DFT results

Formula & Symmetry & Case & Theory & Remark & Result \\
\hline
RhZrGe & Pnma, No. 62 & (010)-oriented surface, 8.0-Å-thick slab & PBEsol & - & surface energy 2.29 J/m² \\
W$_3$ZrHf$_2$N$_6$ & P3, No. 143 & - & PBEsol & - & density of states within about 0.4 eV of the Fermi level 0.162 states/eV per atom; energy of mixing from HfWN2 and ZrWN2 in the P-6 structure 2.270 meV/atom \\
TaW5 & C2/m & neutral W vacancy (site 3 of 3), 36-atom cell & r²SCAN & - & mean outward shift of the defect site's first shell of neighbours -0.046 Å; largest shift of a host atom 0.075 Å \\
Hf3Ir3GaGe2 & P-62m & (10-10) surface, 22.5 Å film & HSEsol & - & work function 4.21 eV \\
Sn$_3$TiS$_6$Te$_2$ & P3m1, No. 156 & substitutional phosphorus on the sulfur site (site 3 of 6), 1-in-24 replacement & HSE06+D3(BJ) & doubtful: it includes the strain energy of another functional's geometry & substitution energy 1.75 eV \\
W$_4$TaTi & Cmmm, No. 65 & - & r²SCAN & - & formation energy -0.08 eV per atom \\
Ti$_2$NbSiC$_4$ & P3m1, No. 156 & (11$\bar{2}$0)-oriented surface, 6.5-Å-thick slab & r2SCAN+SOC & - & density of states within about 0.2 eV of the Fermi level 0.388 states/eV per atom \\
MnCl$_2$Br$_2$ & P$\bar{1}$, No. 2 & - & rVV10 & - & calculated widest gap near the Fermi level 0.478 eV; calculated gap between filled and empty levels 0.478 eV \\
SiSbSe3 & R-3 & - & PBEsol+D3 & - & mean electron effective mass 0.15 electron masses \\
Cr$_{23}$C$_6$ & Fm$\bar{3}$m, No. 225 & substitutional aluminum on the chromium site (4-fold site), 1-in-23 replacement & r²SCAN & - & density of states within about 0.4 eV of the Fermi level 0.834 states/eV per atom \\
AlGa$_4$N$_3$P$_2$ & C2, No. 5 & (100)-oriented surface, 11.5-Å-thick slab & PBEsol+D3 & - & calculated smallest direct gap 0.536 eV \\
In$_2$Cd$_2$O$_5$ & R3m, No. 160 & (11$\bar{2}$0)-oriented surface, 7.1-Å-thick slab & vdW-DF2 & doubtful: it includes the strain energy of another functional's geometry & surface energy 0.80 J/m² \\
SrCu2SiS4 & I-42m & In substituting for Si, 1 in 4 & WC & doubtful: the moment doesn't fit the electron count, so bands are partly filled on this k-mesh & net spin moment of the cell 0.812 μB; largest spin moment on one atom 0.052 μB \\
Sr2Cu3O5 & Cmmm & In substituting for Sr, 1 in 8 & HSE06 & doubtful: the cells may differ in a second way, such as a distortion that only some of them made, so their differences needn't come from the stated change & substitution energy 3.40 eV \\
Ti$_5$Te$_4$ & I4/m, No. 87 & substitutional manganese on the titanium site (12-fold site), doped with 20% manganese & PBEsol+SOC & - & density of states within about 0.4 eV of the Fermi level 0.759 states/eV per atom; net spin moment of the cell 1.608 μB; largest spin moment on one atom 2.045 μB; largest orbital moment on one atom, in size 0.019 μB \\
Sn$_4$Ge$_4$Se$_7$S$_5$ & P1, No. 1 & - & r²SCAN & doubtful: the cells may differ in a second way, such as a distortion that only some of them made, so their differences needn't come from the stated change & calculated band gap 1.40 eV \\